Calculated properties

a single Ru adatom at a B step (with a triangular microfacet), with Al in every third site of its edge, of Ru(0001) by PBEsol (remark: functionals disagree on its spin; the added element's arrangement is assumed) => step-foot site energy referenced to the terrace -0.566 eV
single Rh adatom at a B-type step on Rh(111) with Mn in every other edge site by RPBE (remark: the adatom is metastable, as it's lower once it enters or rearranges the surface; the added element's arrangement is assumed) => step-foot site energy referenced to the terrace -0.755 eV
isolated Rh adatom at a close-packed step edge of Ir(100) by PBEsol => step-foot site energy referenced to the terrace -0.440 eV
Cu/Cu(111), single adatom at an A-type step by PBEsol => step-foot site energy referenced to the terrace -0.658 eV